{"compound": "α-quartz germania", "space_group": "P3_121", "system": "phosphorus-for-germanium substitution (P_Ge), charge +1, C2 symmetry, atom: the defect's P, with 4 O as neighbours", "method": "r2SCAN", "single-atom spring constant k_max along the stiffest direction with all other atoms clamped [eV/Å²]": 65.3, "middle eigenvalue of the on-site force-constant matrix with all other atoms held fixed [eV/Å²]": 60.8, "on-site force constant along the softest direction (all other atoms fixed) [eV/Å²]": 58.5}
{"compound": "the reaction MoI4* → MoI3* + I* on Si-terminated Mo3Si(110) precovered with 7.4 CH3 per nm²", "system": "1.35 nm² cell", "method": "harmonic transition-state theory on r²SCAN+rVV10//rev-vdW-DF2", "remark": "the same calculation in rev-vdW-DF2 missed its lab check on clean surfaces' barriers; the layer has a lower arrangement that the search missed; the layer rearranges into a higher form than its reference, and a lower one may exist; only an estimate, as no saddle converged; may be too fast, as any rise to the separated fragments isn't counted", "log₁₀ of the forward rate constant kf (s⁻¹) at 200 °C": 8.3, "log₁₀ of the forward rate constant kf (s⁻¹) at 300 °C": 9.0, "log₁₀ of the forward rate constant kf (s⁻¹) at 400 °C": 9.4}
{"compound": "tungsten disulphide", "space_group": "P6_3/mmc", "system": "2H, uniaxial tensile stress along [2-1-10]", "method": "r²SCAN+rVV10", "remark": "the structure may change to another form before the highest stress", "gap between the layers (at 17.2% tensile strain) [Å]": 2.971, "gap between the layers (at 17.5% tensile strain) [Å]": 2.948, "gap between the layers (at 17.8% tensile strain) [Å]": 2.957, "gap between the layers (at 18.1% tensile strain) [Å]": 2.956, "gap between the layers (at 18.8% tensile strain) [Å]": 2.959, "gap between the layers (at 19.4% tensile strain) [Å]": 2.957}
{"compound": "zinc-blende GeSi", "space_group": "F-43m", "system": "Cd on Si's site, ordered model, charge -2, no free-carrier scattering, 1e20 defects/cm³", "method": "r²SCAN + T-matrix and Boltzmann transport", "remark": "this method missed its lab check on dopants that give free carriers; the real, disordered material conducts heat much less well", "average phonon-defect scattering rate at 0.5 THz [ns⁻¹]": 0.033, "average phonon-defect scattering rate at 1 THz [ns⁻¹]": 0.80, "average phonon-defect scattering rate at 1.5 THz [ns⁻¹]": 20, "average phonon-defect scattering rate at 2 THz [ns⁻¹]": 170, "average phonon-defect scattering rate at 3 THz [ns⁻¹]": 100, "average phonon-defect scattering rate at 4 THz [ns⁻¹]": 76}
{"compound": "amorphous oxide with a metal composition of In:Ga:Zn = 1:3:6", "system": "In atom (bonded to 5 O; to 6 O without the defect; 2.62 Å from the defect) at an O vacancy with one H 2.4 Å away (charge -1; as H on metal; the missing O was bonded to 2 In, 1 Ga and 1 Zn; the metals nearest to the vacant site are In at 1.7 Å, Ga at 1.9 Å, Zn at 2.3 Å, In at 2.6 Å and Zn at 3.4 Å)", "method": "r2SCAN", "remark": "such values missed their lab check, which had only other elements; a learned potential made the glass; it may ionize in a larger cell; metals trap two of the electrons, and in HSE06 such forms are almost never as stable as charge +1", "QCC C_Q for In-115 [MHz]": -280, "asymmetry parameter η of the electric field gradient tensor": 0.89}
{"compound": "Si(100)-(2×1) passivated with one Cl per dimer atom (two per dimer)", "system": "etch step Cl(g) → Cl (on its neighbour Si), with the surface's Si-Si parted (the first reaction of Cl• near the C-Si back bond of (*Si)2CCl2; once the site has reacted with 1 Cl2; C in place of the reacting Si atom), periodic surface cell, 1.18 nm² in area", "method": "r²SCAN+rVV10", "remark": "includes the strain of a crowded layer; its electronic state is in doubt; the etchant has already bound at the start; the saddle may be that of another motion; without the halogen atom's spin-orbit coupling", "ZPE correction to the transition-state energy (vs. separated reactants) [eV]": 0.00}
{"compound": "amorphous In-Ga-Zn oxide (In:Ga:Zn = 2:1:3)", "system": "Ga atom (bonded to 5 O at 1.88 to 2.11 Å), defect-free, quenched sample 3", "method": "LAK on r²SCAN geometries", "remark": "such values missed their lab check; a learned potential made the glass", "⁷¹Ga quadrupole coupling constant (C_Q) [MHz]": -5.8}
{"compound": "InGaZnO4 in a low-density amorphous state at 5.24 g/cm³", "system": "O atom (bonded to 2 In and 1 Ga; 2.94 Å from the defect) at an O vacancy with one H 2.3 Å away (charge +1; as H on metal; the missing O was bonded to 1 In, 1 Ga and 1 Zn; the metals nearest to the vacant site are In at 2.1 Å, Zn at 2.4 Å, Ga at 3.3 Å, In at 3.5 Å and Zn at 3.7 Å)", "method": "LAK on r²SCAN geometries", "remark": "such values missed their lab check; a learned potential made the glass; includes a lasting rearrangement of the glass", "¹⁷O quadrupole coupling C_Q (eQV_zz/h) [MHz]": 4.95}
{"compound": "beta-silicon nitride", "system": "niobium-for-silicon substitution (Nb_Si), charge 0, spin 1/2, about Cs symmetry, nucleus: Nb with 5 N at 1.94 to 2.76 Å, part of the defect and with the most spin", "method": "r²SCAN on HSE06 geometries", "remark": "not checked against measurements", "⁹³Nb quadrupolar coupling constant (CQ) [MHz]": -61.2}
{"compound": "hydroxyl-terminated wurtzite ZnO(0001) with bridging OH at a surface density of 5.6 nm⁻²", "system": "N atom (in C8H24N4Ta; bonded to 2 C and Ta; N-C 1.45 Å, N-Ta 2.03 Å) of the adsorbed product of the step O-H* + Ta(NMe2)5 → O-Ta(NMe2)4* + HNMe2, θ = 0.92 nm⁻²", "method": "PBEsol ΔSCF on r²SCAN+rVV10 geometries", "remark": "its lab check passed, but had no case like this; the slab has an unscreened polarization field; the slab's own field lowers the top's lines by roughly 0.2 eV against the substrate's; the product may have lower forms", "N 1s BE (vs. E_vac of the adsorbate-free surface, one-point calibration to experiment) [eV]": 400.96}
{"compound": "aqueous cleavage of the Si-Si bond of SiH2-Si on an edge of a ten-atom silicon cage capped with H, as on a (100) face (a cluster model of silicon), by water (helped by NH3)", "system": "3 extra explicit H2O, [etchant] = 1 M, direct route, no adduct", "method": "LC-ωPBE-D3(BJ)/SMD//B3LYP-D4", "remark": "this method missed its lab check; the change with temperature is unreliable", "log10 of the reaction rate per bond in 1/s from the Eyring equation at 80 °C with 1 M etchant": -0.8}
{"compound": "A-lanthana", "system": "aluminum–hydrogen complex (Al_La–H_i), charge 0, spin 1/2, about C1 symmetry, nucleus: La with 7 O at 2.33 to 2.92 Å, 3.74 Å from the atom with the most spin", "method": "DD-PBE0 on HSE06 geometries", "remark": "this charge is never the stable one; the cell is far too small for this state; the isotropic part lacks core polarization", "isotropic part of the ¹³⁹La hyperfine tensor [MHz]": 53.2, "anisotropic HF constant b of ¹³⁹La (defined by A∥ = a + 2b) [MHz]": 5.52}
{"compound": "Y- and V-codoped o-ZrO2 (Pca2₁), Y at 9.38% and V at 9.38% of the cation sublattice", "system": "0 GPa, one Zr26Y3V3O64 quasirandom supercell, spatially uniform +P to −P switching, cross-plane oxygen motion through Pbcm", "method": "PBEsol", "remark": "not checked against measurements; the polar phase is strongly distorted", "ΔEsw (switching barrier) [meV per formula unit]": 98.6, "relative energy of the reversed state (initial state = 0, dopants not redistributed) [meV per formula unit]": 9.7, "Ps = ΔP/2 along the c axis [μC cm⁻²]": 80.1}
{"compound": "an O dangling bond (backed by one Si) near the interface of SiO2 on 3C-SiC(001)", "system": "3.6 Å into the amorphous SiO2 from interface 1", "method": "r2SCAN", "remark": "one site in one model; shallow levels aren't counted; its depth differs with its charge", "stable charge with the Fermi level at the VBM of 3C-SiC [e]": 0.00, "stable charge with the Fermi level at the CBM of 3C-SiC [e]": -1}
{"compound": "rhodium silicide", "space_group": "Pnma", "system": "diffusion of interstitial helium, along the migration path, He displaces a host Si atom and occupies its site", "method": "r2SCAN", "remark": "not checked against measurements", "Em along [010] (no ZPE) [eV]": 0.92, "energy barrier to diffusion along [010] with zero-point correction [eV]": 0.87}
{"compound": "W(001)/o-Hf0.5Zr0.5O2/W(001) capacitor", "system": "O atom (bonded to 2 W at 2.05 to 2.18 Å and 2 Hf at 2.14 to 2.21 Å; 3.9 Å from the defect's centre; 1.6 Å into the orthorhombic Hf0.5Zr0.5O2 from the electrode's outer plane that the polarization points towards) at F on O's site (2.1 Å into the orthorhombic Hf0.5Zr0.5O2 from the electrode's outer plane that the polarization points towards) in a stack", "method": "r²SCAN ΔSCF", "remark": "atoms' shifts narrowly missed their lab check; one small model of the interface", "defect-induced shift in the O 1s binding energy of the same atom [eV]": 0.09}
{"compound": "bare buckled-dimer Ge(100), p(2×2) cell, following sulfur adsorption to 6.3 × 10¹⁴ cm⁻²", "system": "periodic surface cell, 1.28 nm² in area", "method": "RPBE//r²SCAN+rVV10", "remark": "a rebuilt layer, which a real surface needn't reach; r2SCAN+rVV10 missed its lab check on level shifts", "ΔV_vac relative to the unmodified surface, referenced to the bulk-like potential in the slab interior [eV]": 0.83}
{"compound": "B3-type GaN with Cr at 4.17% cation-site occupancy", "system": "zero pressure, one Ga46Cr2N48 SQS", "method": "PBEsol", "remark": "not checked against measurements", "unit-cell edge length a [Å]": 4.500}
{"compound": "AlHCl2(ads) → AlCl2(ads) + H(ads) on Al/Cu-terminated θ-CuAl2(101)", "method": "harmonic transition-state theory on r²SCAN+rVV10//rev-vdW-DF2", "remark": "the same calculation in rev-vdW-DF2 missed its lab check on barriers", "log₁₀ of the forward rate constant kf (s⁻¹) at 200 °C": 13.0, "log₁₀ of the forward rate constant kf (s⁻¹) at 300 °C": 13.1, "log₁₀ of the forward rate constant kf (s⁻¹) at 400 °C": 13.1, "log10 of the reverse rate constant in s⁻¹ at 300 °C, per site at unit coverages": 9.9, "log10 of the reactive uptake coefficient per gas-surface collision at T = 300 °C": 0.0}
{"compound": "Ga2O3 (amorphous)", "system": "O atom (neighbours Ga at 1.91 Å (which has 5 O), Ga at 1.92 Å (4 O), Ga at 1.96 Å (4 O); 2.16 Å from the defect) at an O vacancy (charge +2; the missing O was bonded to 3 Ga; nearest metals Ga at 1.9 Å, Ga at 2.4 Å, Ga at 2.7 Å, Ga at 3.0 Å and Ga at 3.2 Å)", "method": "r²SCAN ΔSCF", "remark": "not checked against measurements; a learned potential made the glass; without the cell's charged background, about 0.2 eV higher per unit of positive charge", "EB(O 1s) − ⟨EB(O 1s, defect-free film)⟩ [eV]": 0.67}
{"compound": "bare Pt(111)", "system": "F atom (bonded to Pt of the surface) of adsorbed atomic F, coverage 0.94 per nm²", "method": "r²SCAN on r²SCAN+rVV10 geometries", "atoms-in-molecules (AIM) charge on F in the ground state [e]": -0.55, "Bader charge on core-ionised F, counting the hole's positive charge [e]": 0.01, "gain in QTAIM electron population of the adsorbate due to the core hole (exaggerates the charge transfer)": 0.44}
{"compound": "Te-doped AlN (P63mc, 2.78% of N sites substituted, 1.3×10²¹ cm⁻³)", "system": "neutral dopant superlattice, lattice fixed at the undoped r2SCAN value, Cs site, without SOC", "method": "TASK on r²SCAN geometries", "remark": "not checked against measurements", "majority-spin energy shift due to doping of the lowest-lying state of the split conduction band bottom [eV]": -1.939, "spectral weight of the lowest sublevel of the split conduction band edge (majority spin) [%]": 11, "doping-induced shift of the second-lowest sublevel of the split conduction band edge (majority spin) [eV]": -0.047, "second-lowest split CB-edge level spectral weight, majority spin [%]": 66, "majority-spin doping-induced shift of the third-lowest split conduction band edge level [eV]": 0.799, "spectral weight of the third-lowest CBM-derived level (majority spin) [%]": 8}
{"compound": "rutile titania", "system": "technetium-for-titanium substitution (Tc_Ti), spin-1 center in the +1 charge state, symmetry close to C2", "method": "DD-PBE0 on HSE06 geometries", "total net spin on oxygen atoms [electrons]": 0.38, "total net spin on technetium atoms [electrons]": 1.49, "total net spin on titanium atoms [electrons]": 0.13}
{"compound": "Ce_Zn-doped Zn2SnO4 (P4122) at 6.25% site fraction, 1.5×10²¹ Ce/cm³", "system": "charge-neutral periodic doping, site bonded to 4 oxygen atoms, cell fixed to the undoped r2SCAN lattice, dopant site symmetry 2, no spin-orbit interaction", "method": "TASK on r²SCAN geometries", "remark": "not checked against measurements; one dopant per cell can't show mixed charge states", "ratio of free-electron concentration to dopant concentration": 1}
{"compound": "monoclinic HfO2", "space_group": "P21/c", "system": "S on O's site next to a vacancy of O, on the O site with 3 Hf neighbours at a mean 2.08 Å and the O site with 3 Hf neighbours at a mean 2.08 Å, net spin 1 μB at charge +1 and 0 μB at charge 0, in a metastable form at charge 0", "method": "DD-r²SCAN", "remark": "such barriers missed their lab check, and real ones can be far lower", "classical electron capture barrier at charge +1 from the configuration coordinate diagram [eV]": 0.17, "Marcus barrier for electron capture in charge state +1 [eV]": 0.12}
{"compound": "hydroxylated m-ZrO2(-111) at a bridging OH coverage of 4.5 nm⁻²", "system": "surface O atom (bonded to Zr, and to Zr of the adsorbate; accepting an H bond from O; 0.4 Å above the adsorbate-free surface's top heavy atom) beside the adsorbed product of the step O-Zr(NMe2)3* → O-Zr(NMe2)(NMeCH2)* + HNMe2 (earlier: Zr(NMe2)4 binds at O-H and loses NMe2 as HNMe2), θ = 0.75 nm⁻²", "method": "PBEsol ΔSCF on r²SCAN+rVV10 geometries", "remark": "its lab check passed, but had no case like this; the product may have lower forms", "O 1s BE (vs. E_vac of the adsorbate-free surface, one-point calibration to experiment) [eV]": 534.54, "O 1s chemical shift referenced to the substrate's own O 1s line [eV]": -0.29}
{"compound": "reaction Ti(N(CH3)2)4* → Ti(CH3NCH2)(N(CH3)2)3* + H* on Si-terminated C54-TiSi2(111) precovered with 8.8 Si per nm²", "system": "slab area 1.82 × 10⁻¹⁴ cm² per cell", "method": "harmonic transition-state theory on RPBE//rev-vdW-DF2", "remark": "the search may have missed a lower arrangement of the layer; may be too fast, as any rise to the separated fragments isn't counted; the reactant is unbound in this method, so this means little", "log₁₀ of the forward rate constant kf (s⁻¹) at 200 °C": 1.0, "log₁₀ of the forward rate constant kf (s⁻¹) at 300 °C": 3.1, "log₁₀ of the forward rate constant kf (s⁻¹) at 400 °C": 4.6}
{"compound": "wz-Al0.67Sc0.33N:Ca,Ti with 8.33% Ca and 8.33% Ti as percentages of all cation sites", "system": "zero pressure, one Al24Sc16Ti4Ca4N48 SQS", "method": "LDA", "longitudinal bulk acoustic wave velocity along the c axis, open circuit [km/s]": 7.72}
{"compound": "α-cristobalite SiO2(101) slab with 4.9 single Si–OH groups per square nanometer of surface", "system": "reaction O-AlMe(OiPr)* + NH2 → O-Al(OiPr)(CH2)* + NH3 (hydrogen abstraction by a radical; following O-H* + AlMe2(OiPr) → O-AlMe(OiPr)* + CH4; the grafted Al is bonded to one O and one OH of the surface), simulation box cross-sectional area: 1.63 nm2", "method": "transition-state theory on HSE06-D3(BJ)//r²SCAN+rVV10", "remark": "not checked against measurements; a higher saddle may lie on the way; a lower path may exist; depends by tenths of an eV on whether the radical is hydrogen-bonded; depends on whether the radical takes a hydrogen bond", "log10 of the rate constant (s⁻¹) for reaction from the adsorbed state at 100 °C": 2.8, "log10 of the rate constant (s⁻¹) for reaction from the adsorbed state at 200 °C": 5.2}
{"compound": "4H-SiC", "space_group": "P63mc", "system": "Ge on Si's site next to vanadium (V, which isn't a vacancy) on Si's site, 4H polytype, charge 0, spin 1/2, on the hexagonal site of Si and the quasi-cubic site of Si, about Cs symmetry, nucleus: Si with 4 C at 1.87 to 1.89 Å, 3.05 Å from the atom with the most spin, mean of 2 alike", "method": "HSE06", "remark": "the isotropic part lacks core polarization", "weakest principal silicon-29 hyperfine coupling [MHz]": -25.4, "²⁹Si principal hyperfine coupling constant (intermediate in magnitude) [MHz]": -25.9, "silicon-29 hyperfine interaction along the principal axis of strongest coupling [MHz]": -30.6}
{"compound": "amorphous InZnO_x (In/Zn = 1/5)", "system": "Zn atom (bonded to 4 O; to 5 O without the defect; 3.11 Å from the defect) at interstitial H (charge +1; as a hydroxyl; nearest metals Zn at 2.4 Å, Zn at 2.4 Å, Zn at 2.6 Å, Zn at 2.6 Å and In at 2.7 Å)", "method": "LAK on r²SCAN geometries", "remark": "such values missed their lab check; a learned potential made the glass", "C_Q(⁶⁷Zn) [MHz]": -19.9}
{"compound": "niobium monocarbide", "space_group": "Fm-3m", "system": "germanium diffusion by exchange with a vacancy, C-site substitutional–vacancy pair, vacancy also on the C site", "method": "optB86b-vdW on r²SCAN geometries", "remark": "not checked against measurements; activation energies built on it missed their lab check", "barrier to long-range 3D migration [eV]": 3.24, "peak energy of the highest impurity–vacancy exchange step, measured from the most strongly bound impurity–vacancy pair [eV]": 3.24}